First-principles data

crystal  system  method  remark  Ga 1s BE shift (initial state only) vs. mean Ga BE of the defect-free film [eV]  initial-state Ga 1s core-level shift (CLS) from the same atom's binding energy in the pristine structure [eV]
low-density a-InGaZnO4 model with ρ = 4.75 g·cm⁻³  Ga atom (bonded to 4 O; 2.96 Å from the defect) at interstitial H (charge -1; as H on metal; nearest metals Zn at 1.6 Å, In at 2.1 Å, Zn at 2.1 Å, Ga at 3.0 Å and In at 3.2 Å)  r²SCAN  not checked against measurements; a learned potential made the glass; usually not the lowest form at this charge; without the cell's charged background, about 0.2 eV higher per unit of positive charge; with the core hole its sign may differ  -0.23  -0.02
amorphous indium gallium oxide with an atomic In:Ga ratio of 1:5  Ga atom (bonded to 4 O; to 5 O without the defect; 3.27 Å from the defect) at an O vacancy (charge +2; the missing O was bonded to 1 In and 3 Ga; nearest metals In at 2.0 Å, Ga at 2.2 Å, Ga at 2.4 Å, Ga at 2.8 Å and Ga at 3.3 Å)  r²SCAN  not checked against measurements; a learned potential made the glass; includes a lasting rearrangement of the glass; without the cell's charged background, about 0.2 eV higher per unit of positive charge; with the core hole its sign may differ  0.16  0.03